Computed values

1. TaV2P (tantalum vanadium phosphide) [Cmcm, No. 63]: r²SCAN density 9.35 g/cm³, energy above competing phases -50 meV/atom, states at Fermi level 0.49 per eV per atom
2. Hf2Ti3GeO12 [P-1, No. 2]: r²SCAN density 6.85 g/cm³, energy above competing phases 21 meV/atom, cohesive energy 6.82 eV/atom
3. KWMo2Te3 (potassium tungsten molybdenum telluride) [P2_1/m, No. 11]: r²SCAN density 6.89 g/cm³, energy above competing phases 0 meV/atom, cohesive energy 4.37 eV/atom, states at Fermi level 0.13 per eV per atom
4. NaMo2O4 (sodium molybdenum oxide) [P-1, No. 2]: r²SCAN density 5.34 g/cm³, energy above competing phases -15 meV/atom, cohesive energy 5.43 eV/atom
5. RhB [P-6m2]: r²SCAN density 9.10 g/cm³, energy above competing phases 153 meV/atom, cohesive energy 6.10 eV/atom, states at Fermi level 0.35 per eV per atom
6. MgNi2O4 (magnesium nickel oxide) [P4_122, No. 91]: r2SCAN+U density 4.92 g/cm³, energy above competing phases 40 meV/atom
7. GaSbO4 (gallium antimonate) [Cmmm, No. 65]: r²SCAN density 6.56 g/cm³, energy above competing phases -99 meV/atom, cohesive energy 4.59 eV/atom [measured: GaSbO4 (tetragonal, P42/mnm): density = 6.57 g/cm³ (powder, from lattice parameters, X-ray density)]
8. SrSc4O6 (strontium scandium oxide) [Cmcm, No. 63]: r2SCANh density 4.58 g/cm³, energy above competing phases 116 meV/atom
9. Ge2MoN4 [P6_3/mmc, No. 194]: r²SCAN density 6.15 g/cm³, cohesive energy 5.00 eV/atom
10. LiMgV4N6 (lithium magnesium vanadium nitride) [P6_322, No. 182]: r²SCAN density 5.20 g/cm³, energy above competing phases 20 meV/atom, cohesive energy 5.41 eV/atom, states at Fermi level 0.13 per eV per atom
11. Mn(BF4)F [C2/c]: r2SCAN+U density 2.73 g/cm³, energy above competing phases 17 meV/atom
12. TaWAs2 (tantalum tungsten arsenide) [P-6m2, No. 187]: r²SCAN density 12.78 g/cm³, energy above competing phases 160 meV/atom, cohesive energy 5.64 eV/atom, states at Fermi level 0.49 per eV per atom
13. ordered Ta0.5Nb0.5Ni3 [P4/mmm, No. 123]: revTPSS density 10.93 g/cm³, states at Fermi level 0.39 per eV per atom
14. ZnGeTeO6 [P321]: r²SCAN density 6.49 g/cm³, energy above competing phases 57 meV/atom, cohesive energy 4.11 eV/atom
15. BNH2 [Pmma]: r2SCAN+rVV10 density 1.30 g/cm³, energy above competing phases 123 meV/atom, cohesive energy 4.53 eV/atom [measured: BNH2 (tetragonal, P41212): density = 1.115 g/cm³ (115 K, calculated from lattice parameters)]
16. Si3O6At [C2/m, No. 12]: r2SCAN+rVV10 density 3.32 g/cm³, energy above competing phases 56 meV/atom
17. SnBi4As3 [R3m]: r²SCAN density 7.84 g/cm³, energy above competing phases 76 meV/atom, cohesive energy 2.58 eV/atom, states at Fermi level 0.24 per eV per atom
18. NaCdSb (sodium cadmium antimonide) [Pbca, No. 61]: r²SCAN density 5.34 g/cm³, cohesive energy 2.01 eV/atom
19. MnTiS2 (manganese titanium sulfide) [P-6m2, No. 187]: r²SCAN density 4.37 g/cm³, energy above competing phases 147 meV/atom, cohesive energy 4.69 eV/atom, states at Fermi level 0.20 per eV per atom
20. BaMoO4 [I41/amd]: r²SCAN density 4.30 g/cm³, energy above competing phases 35 meV/atom, cohesive energy 5.90 eV/atom [measured: BaMoO4 (scheelite, I41/a): density = 4.975 g/cm³]
21. intermetallic Hf4ReRh2Ir [P4/mmm, No. 123]: r²SCAN density 15.64 g/cm³, cohesive energy 7.24 eV/atom, states at Fermi level 0.514 per eV per atom
22. AlHfTe [P4/nmm]: r2SCAN+D4 density 8.49 g/cm³, energy above competing phases 199 meV/atom, states at Fermi level 0.45 per eV per atom
23. ThIrSb (thorium iridium antimonide) [F-43m, No. 216]: r²SCAN density 11.86 g/cm³, energy above competing phases -49 meV/atom, cohesive energy 6.26 eV/atom
24. BiN (bismuth mononitride) [R3m, No. 160]: r²SCAN density 10.21 g/cm³, cohesive energy 2.81 eV/atom
25. ThCuSi (thorium copper silicide) [P6_3/mmc, No. 194]: r²SCAN density 8.85 g/cm³, energy above competing phases -58 meV/atom, cohesive energy 5.52 eV/atom, states at Fermi level 0.80 per eV per atom
26. LuCu6Ta7O22 (lutetium copper tantalum oxide) [C2, No. 5]: GGA-PBEsol density 8.50 g/cm³, energy above competing phases 87 meV/atom
27. Cu2SiF8 [C2/m, No. 12]: r2SCAN+U+rVV10 density 4.02 g/cm³, energy above competing phases 21 meV/atom
28. MgAl3SiAs5 [C222_1, No. 20]: r²SCAN density 3.66 g/cm³, energy above competing phases 15 meV/atom, cohesive energy 3.68 eV/atom
29. CuAuAl2Te4 (copper gold aluminum telluride) [I-42m, No. 121]: r²SCAN density 5.99 g/cm³, energy above competing phases 34 meV/atom, cohesive energy 3.32 eV/atom
30. CuTe5 [C2/m]: rev-vdW-DF2 density 6.88 g/cm³, energy above competing phases 37 meV/atom, states at Fermi level 0.50 per eV per atom
31. h-boron nitride [P6_3/mmc, No. 194]: r2SCAN+rVV10 density 2.33 g/cm³, energy above competing phases -1229 meV/atom, cohesive energy 6.96 eV/atom [measured: density = 2.25 g/cm³ (hexagonal, theoretical), cohesive energy = 6.6 eV per atom (hexagonal)]
32. La4NiI3 (lanthanum nickel iodide) [P-6m2, No. 187]: r²SCAN density 6.44 g/cm³, cohesive energy 3.99 eV/atom, states at Fermi level 0.48 per eV per atom